{"formula": "neptunium nitride", "sg": "Fm-3m", "case": "substitutional Y on the Np site (YNp), 1/16 substitution", "xc": "r2SCAN", "D(E) averaged from about 0.4 eV below to about 0.4 eV above EF [states/eV per atom]": 0.875, "spin polarisation in the vicinity of the Fermi level [%]": 60.14, "total spin moment per cell [Bohr magnetons]": 54.79, "max. atomic spin moment ms [Bohr magnetons]": 3.103}